Crystal & Symmetry & Functional & Remark & Energy of mixing ΔE$_{mix}$ (reference states: MnFePdNi$_{5}$ and MnFePdPt$_{5}$, both in space group Amm2) [meV/atom] \\
\hline
MnFePdNi2Pt3 & Amm2 & GGA-PBE & doubtful & -35.56 \\